RPBE//rev-vdW-DF2 run on the reaction CF3CO* → CCF3* + O* on Rh(100) (remark: not checked against measurements) finished: surface reaction energy ΔE, each adsorbate in its own cell = -0.13 eV
rev-vdW-DF2 run on reaction Ni(dmap)2* → Ni(dmap)* + dmap* on Ni/Si-terminated NiSi(111), dmap: 1-dimethylamino-2-propoxide (remark: this method puts whole depositions too far uphill) finished: surface reaction energy ΔE, each adsorbate in its own cell = -1.16 eV
optB88-vdW//rev-vdW-DF2 run on reaction Hacac* → acac* + H* on Al/Cu-terminated η2-CuAl(001) (axes b < c < a), Hacac: acetylacetone (enol), acac: acetylacetonate (remark: not checked against measurements) finished: surface reaction energy ΔE, each adsorbate in its own cell = -0.28 eV
r2SCAN+rVV10 run on GeSe with an amorphous structure, reaction Ge-Ge + NH3 → Ge-NH2 + H-Ge of one molecule with one Ge-Ge bond, at one 2.5 Å bond picked for a low transition state, with the attacked Ge bonded to 4 Ge, and the leaving Ge to 3 Se and 1 Ge at angles of 92°, 93° and 148° to the bond (remark: this method missed its lab check on reaction energies; a learned potential made the glass; other bonds change too) finished: reaction energy relative to the gas-phase molecule and the pristine glass (negative = exothermic) = 0.45 eV
r2SCAN+rVV10 run on amorphous InGaZnO4, reaction Zn-O + HBr → Zn-Br + H-O of one molecule with one Zn-O bond, at one 1.98 Å bond picked as typical, with the attacked Zn bonded to 4 O, and the leaving O to 3 Zn and 1 In at angles of 86°, 109° and 114° to the bond (remark: this method missed its lab check on reaction energies; a learned potential made the glass; other bonds change too; the search is unsure in glasses with a metal; the molecule falls apart with no barrier; the attacked bond doesn't fully break; includes a lasting rearrangement of the glass) finished: reaction energy relative to the gas-phase molecule and the pristine glass (negative = exothermic) = 1.08 eV
r2SCAN+rVV10 run on WO₃ with an amorphous structure, reaction W-O + H2S → W-SH + H-O of one molecule with one W-O bond, at one 1.7 Å bond picked for a low transition state, with the attacked W bonded to 4 O, and the leaving O to 1 W (remark: this method missed its lab check on reaction energies; a learned potential made the glass; other bonds change too; its cells are open ones, with large voids; the search is unsure in glasses with a metal; the attacked bond doesn't fully break) finished: reaction energy relative to the gas-phase molecule and the pristine glass (negative = exothermic) = -1.06 eV
optB88-vdW//rev-vdW-DF2 run on reaction Al(C2H5)2(Cp)* → Al(C2H5)(Cp)* + C2H5* on Al-terminated NiAl(100) (remark: this method puts whole depositions too far uphill; an adsorbate's ring lies on the surface, and has nearly left its metal) finished: surface reaction energy ΔE, each adsorbate in its own cell = -0.37 eV
RPBE//rev-vdW-DF2 run on surface reaction SiCl₄* → SiCl₃* + Cl* over ZrSi₂(021), Si-terminated, axes c < a < b (remark: not checked against measurements) finished: surface reaction energy ΔE, each adsorbate in its own cell = -1.07 eV
RPBE//r2SCAN+rVV10 run on H-Si(100) surface (2×1, 1 H on each dimer atom), etch step F2(g) → F (on a further Si and a further Si) + F (on the site's neighbour Si), with the surface's Si-Si parted (the first reaction of F2 near the Si-Si back bond of (*Si)2(*SiH)SiH; biaxially strained by -2%), 1.14 nm² cell (remark: not checked against measurements) finished: product energy relative to the separated reactants = -4.54 eV
r2SCAN+rVV10 run on OSG (SiCOH) with one methyl group per three Si atoms (modeled as Si₃₀C₁₀O₅₅H₃₀), reaction Si-O + HBr → Si-Br + H-O of one molecule with one Si-O bond, at one 1.63 Å bond picked as typical, with the attacked Si bonded to 3 O and 1 C, and the leaving O to 2 Si at an angle of 144° to the bond (remark: this method missed its lab check on reaction energies; the glass is a bond-switching model; the attacked bond doesn't fully break) finished: reaction energy relative to the gas-phase molecule and the pristine glass (negative = exothermic) = 1.10 eV
RPBE//rev-vdW-DF2 run on decomposition of surface-bound HCOOH to surface-bound CHOH and O on Ru(0001) already carrying 5.9 O adatoms per nm², 1.02 nm² cell (remark: not checked against measurements) finished: surface reaction energy ΔE, each adsorbate in its own cell = 0.71 eV
rev-vdW-DF2 run on breakdown of CH₃C(O)₂CHCO already adsorbed on iridium (100) into CH₃C(CH)(O)O* and CO* (remark: not checked against measurements) finished: surface reaction energy ΔE, each adsorbate in its own cell = -0.51 eV
r2SCAN+rVV10 run on hydroxylated (0001) surface of α-Al₂O₃ with a bridging OH density of 15.3 nm⁻², reaction O-H* + O-SiHCl2* → (O)2SiHCl* + HCl (later ligand exchange; following O-H* + SiHCl3 → O-SiHCl2* + HCl; the grafted Si is bonded to one O of the surface), 1.37 nm² cell (remark: not checked against measurements) finished: reaction energy to separated products at the most favorable site found = 0.51 eV
optB88-vdW//rev-vdW-DF2 run on surface step CHCHCHC* + O* → CCHCHC* + OH* on the (111) face of platinum (remark: not checked against measurements) finished: surface reaction energy ΔE, each adsorbate in its own cell = 0.02 eV
HSE06-D3(BJ)//r2SCAN+rVV10 run on otherwise H-terminated Si(110), reaction SnCl3* + H* → SnCl2* + HCl(g) (elimination from an adsorbed fragment; the group's Cl leaves with the other site's H, and its Sn atom bonds to that site) at two bonded surface atoms (Ge-SnCl3 and Ge-H), 1.25 nm² cell (remark: not checked against measurements) finished: E(separated products) − E(initial state) = 2.12 eV, ΔE_rxn to the adsorbed products, prior to product desorption = 1.95 eV, gaseous product desorption energy = 0.17 eV
r2SCAN+rVV10 run on clean InN(0001)-2×2 with In adatoms, reaction SiH2Cl2(g) → SiH2Cl* + Cl* (dissociative adsorption; SiH2Cl goes to the In adatom and Cl to the In rest atom) at an adatom and the nearest rest atom (bare In and bare In), 1.30 nm² cell (remark: not checked against measurements; its electronic state is in doubt; the path was followed in a higher electronic state) finished: reaction energy from separated reactants to product = -1.84 eV